DFT results

rev-vdW-DF2 run on α-cristobalite SiO2(101) with 4.9 single silanols per nm², band of the bend of CH bonded to two C and Ru (mixed with the C-C stretch of CH bonded to two C and Ru; the 4th highest in wavenumber of 8 such; 2 modes per cell) at the reacting site after the step Ru(chd)(CO)3 → Ru(chd)(CO)2* + CO (chd = 1,3-cyclohexadiene), 1.6 nm² cell (remark: not checked against measurements; the product may have lower forms) finished: infrared intensity (per cell, field normal to the surface) = 0.5 km/mol
GGA-PBEsol run on hydroxylated m-HfO2(-111) with 2.3 terminal and 2.3 bridging OH groups per nm², band of the bend of OH bonded to two Hf (the lower in wavenumber of 2 such; one mode per cell) at the reacting site before the step O-H* + AlEt3 → O-AlEt2* + C2H6, 1.3 nm² cell (remark: not checked against measurements; rough, from few k-points) finished: infrared intensity (per cell, summed over both in-plane directions) = 150 km/mol
r²SCAN+rVV10 run on bare molybdenum (110) substrate, band of the bend of CH bonded to two C and three Mo (mixed with the bend of CH bonded to two C and two Mo; bend of CH bonded to two C, Mo and Pt; the highest in wavenumber of 4 such; 4 modes per cell) at the reacting site after the step Pt(MeCp)Me3 → Pt(MeCp)Me2* + Me*, 1.1 nm² cell (remark: not checked against measurements; other bonds also changed, which the equation doesn't show; the product may have lower forms) finished: infrared intensity (per cell, field normal to the surface) = 0.2 km/mol
r²SCAN+rVV10 run on bare ruthenium (0001) substrate, band of the rock of CH3 bonded to C (the 2nd highest in wavenumber of 5 such; 2 modes per cell) at the reacting site after the step SiH3(NiPr2) → SiH3* + NiPr2*, 1.0 nm² cell (remark: not checked against measurements; the product may have lower forms) finished: infrared intensity (per cell, field normal to the surface) = 3.1 km/mol
r²SCAN+rVV10 run on amorphous Si3N4 with 4.3 F and 4.3 NH per nm², band of the N-H stretch of NH bonded to two Si (2 modes per cell), 1.2 nm² cell (remark: not checked against measurements; one small patch, and a learned potential made the glass) finished: infrared intensity (per cell, field normal to the surface) = 34 km/mol
GGA-PBEsol run on amorphous InGaZnO4 surface carrying 6.9 × 10¹⁴ OH/cm², band of the symmetric C-H stretch of CH3 bonded to N (2 modes per cell) at the reacting site before the step O-H* + O-SiMe2(NMe2)* → (O)2SiMe2* + HNMe2 (earlier: SiMe2(NMe2)2 binds at O-H and loses NMe2 as HNMe2), 1.2 nm² cell (remark: not checked against measurements; one small patch, and a learned potential made the glass; rough, from few k-points) finished: infrared intensity (per cell, summed over both in-plane directions) = 64 km/mol
r²SCAN+rVV10 run on Si(001)-(2×1):H surface (termination intact outside the sites involved), band of the wag of BH2 bonded to two Si (one mode per cell) at the reacting site after the step BH3(g) → BH2* + H* (at neighbouring atoms of two dimers in one row (bare Si and bare Si)), 2.4 nm² cell (remark: not checked against measurements; the product may have lower forms) finished: infrared intensity (per cell, field normal to the surface) = 5.8 km/mol
GGA-PBEsol run on hydroxylated α-Al2O3(0001) with a bridging OH density of 15.3 nm⁻², band of the Ru-C stretch of C bonded to three C and Ru (mixed with the antisymmetric Ru-C stretch of CH bonded to two C and Ru; one mode per cell) at the reacting site after the step O-H* + Ru(EtCp)2 → O-Ru(EtCp)* + EtCpH, 1.4 nm² cell (remark: not checked against measurements; the product may have lower forms) finished: infrared intensity (per cell, field normal to the surface) = 0.0 km/mol
rev-vdW-DF2 run on bare tungsten (110) substrate, band of the symmetric W-C stretch of C bonded to O, Ru and three W (mixed with the Ru-C stretch of C bonded to O, Ru and three W; one mode per cell) at the reacting site after the step Ru(dmbd)(CO)3 → Ru(dmbd)(CO)2* + CO* (dmbd = 2,3-dimethylbutadiene), 1.1 nm² cell (remark: not checked against measurements; the product may have lower forms) finished: infrared intensity (per cell, field normal to the surface) = 6.9 km/mol
GGA-PBEsol run on bare iridium (111) substrate, band of the torsion of CH3 bonded to N (mixed with the skeletal bend at Ir bonded to 9 Ir and N; skeletal bend at N bonded to two C and two Ir; one mode per cell) at the reacting site after the step SiMe3* → SiMe2* + Me* (earlier: SiMe3(NMe2) dissociates at its bond to NMe2), 1.0 nm² cell (remark: not checked against measurements; the product may have lower forms) finished: infrared intensity (per cell, field normal to the surface) = 1.1 km/mol
GGA-PBEsol run on bare hexagonal-structure La2O3(0001) slab, band of the symmetric C-H stretch of CH3 bonded to N (one mode per cell) at the reacting site after the step SiMe3(NMe2) → SiMe3* + NMe2*, 1.2 nm² cell (remark: not checked against measurements; the product may have lower forms) finished: infrared intensity (per cell, field normal to the surface) = 30 km/mol